{"formula": "SnZnSSe", "case": "two-dimensional crystal", "xc": "DFT-PBE", "remark": "doubtful: it relaxed to a cell whose proportions differ from the given one's by over 8%", "EA [eV]": 4.5}
{"formula": "BiSb3Se4Te2", "case": "sheet, -0.8% biaxial strain in its plane", "xc": "DFT-PBEsol", "EA [eV]": 4.8}
{"formula": "CaPb3I8", "case": "two-dimensional crystal, +1.5% biaxial strain in its plane", "xc": "HSE06@PBE", "EA [eV]": 3.6}
{"formula": "BiSbTe3", "case": "two-dimensional crystal", "xc": "HSE06@PBE", "EA [eV]": 4.1}
{"formula": "Bi2Te3", "case": "two-dimensional crystal", "xc": "DFT-HSE06", "EA [eV]": 4.3}
{"formula": "Sc2In2SeS3Te2", "case": "two-dimensional crystal", "xc": "DFT-PBEsol", "remark": "doubtful", "EA [eV]": 5.2}
{"formula": "WMoS4", "case": "two-dimensional crystal", "xc": "vdW-DF", "EA [eV]": 4.4}
{"formula": "HfSe2", "case": "two-dimensional crystal", "xc": "DFT-PBE", "EA [eV]": 4.9}
{"formula": "MoTe4Br", "case": "two-dimensional crystal", "xc": "HSE06@PBE", "EA [eV]": 3.8}
{"formula": "GeS", "case": "sheet, on the lattice of GeSe", "xc": "PBE+SOC", "EA [eV]": 3.5}
{"formula": "In3GaTe2Se2", "case": "two-dimensional crystal, -1% uniaxial strain in its plane, at right angles to a shortest lattice vector", "xc": "DFT-HSE06", "remark": "doubtful", "EA [eV]": 4.0}
{"formula": "BAs", "case": "two-dimensional crystal", "xc": "DFT-PBEsol", "EA [eV]": 4.2}